First-principles data

When YSnSbO6 (P312) is calculated with HSE, the computed band gap Eg is 4.97 eV.

We ran HSE on Li3GaO3 (P-31m) and found that its computed band gap Eg is 5.28 eV.

When the (11-20) surface of YMgGa (P-62m) is calculated with GGA-PBE, the surface formation energy is 1.14 J m⁻².

We ran r2SCAN+rVV10 on the (112) surface of ThPtGe2Si (I4mm) and found that its surface formation energy is 1.03 J m⁻².

We ran r2SCAN+rVV10 on SrPdBi (Pnma) and found that its magnetic moment is 0.00 Bohr magnetons per atom.

We ran r2SCAN+rVV10 on NbSn3 (1 0 0) (Cmce) and found that its surface formation energy is 0.62 J m⁻².

When BaIrAl (P4/nmm) is calculated with r2SCAN+rVV10, the magnetic moment is 0.00 Bohr magnetons per atom.

When CaCu5-type LaCu5 (10-10) is calculated with learned potential, on a structure that it relaxed and DFT didn't, the hydrogen adsorption energy predicted by a machine-learning interatomic potential on a structure optimised by the potential rather than by DFT is -0.68 eV, the adsorption energy of CH3 predicted by a machine-learned interatomic potential on its own optimized structure, with no DFT optimization is 0.12 eV and the MLIP-predicted ΔE_H* − ΔE_CH3* on a structure relaxed with the MLIP only is -0.80 eV.